DFT results

substitutional F on the O site in a W(110)/monoclinic HfO2(010)/W(110) stack with 5.6 excess O atoms per nm², 3-fold Hf-coordinated site in m-HfO2, 9.9 Å from the electrode's outermost plane at interface 1, 9.4×10¹³ cm⁻² by LAK (remark: one site in one model) → charge state at the electrode's Fermi level 1 e, number of Bader electrons that the electrode gains from the defect 0.41, Bader charge of the F atom -0.82 e